Computed values

Formula  System  Functional  Remark  Net spin on the atom (in its Voronoi cell) [electrons]  Net s spin on the atom (in its PAW sphere) [electrons]  Net p spin on the atom (in its PAW sphere) [electrons]
Si  defect pair of a S substitutional and a C substitutional (SSi–CSi), charge +1, spin 1/2, about C3v symmetry, nucleus: C with 3 Si at 1.91 Å, part of the defect and with the most spin  HSE06  sensitive to the k-mesh  0.599  0.021  0.299